Computed values

Formula; Symmetry; System; Method; Result
BaSrCl4; P4/mmm; point defect Cs_Ba, 25% Cs doping; GGA-PBEsol; "lattice constant a 4.991 Å; unit-cell edge length c 7.300 Å; mean dopant–neighbour distance over the 8 closest atoms 3.322 Å; volume change per atom 2.490 %"
PbSnSTe; R3m; (11-20) surface, 8.8 Å film; PET-MAD-S 1.6 (machine-learned potential); surface formation energy 0.18 J m-2
NaBi3; P6_3/mmc; neutral point defect Va_Bi, 24-atom supercell; rev-vdW-DF2; N(E) within ~0.4 eV of EF 0.445 states/eV per atom
Cr2MoB12; Immm; -; SevenNet-0 (machine-learned potential); formation energy -0.29 eV atom⁻¹